DFT results

We ran DFT-PBE on MgCdCo4O6 (P3m1) and found that its maximum local spin moment is 2.538 Bohr magnetons.